Computed values

cyclo[C(CH$_2$CH$_3$)CH$_2$CH$_2$CH$_2$CH]* → cyclo[C(CH$_2$CH$_3$)CH$_2$CH$_2$CHCH]* + H* on Ru(10-15) was studied in harmonic transition-state theory on RPBE//rev-vdW-DF2, where its log10 k$_f$(200 °C) in s⁻¹ equals 11.9, its log10 k$_f$(300 °C) in s⁻¹ equals 12.1, its log10 k$_f$(400 °C) in s⁻¹ equals 12.4, its 300 °C reverse rate constant per site at unit coverages, log10(k/s⁻¹) equals 7.2 and its log₁₀ of the surface reaction probability per collision from the gas phase at 300 °C equals -1.6. the reaction CH$_3$CH* + O* → CH$_2$CH* + OH* on the Mo(111) surface was studied in harmonic transition-state theory on optB88-vdW//rev-vdW-DF2 (remark: the same calculation in rev-vdW-DF2 missed its lab check on barriers), where its log10(k$_f$/s⁻¹) at 200 °C, per site at unit coverages equals 2.4, its log10(k$_f$/s⁻¹) at 300 °C, per site at unit coverages equals 4.1, its log10(k$_f$/s⁻¹) at 400 °C, per site at unit coverages equals 5.3 and its 300 °C reverse rate constant per site at unit coverages, log10(k/s⁻¹) equals 6.6.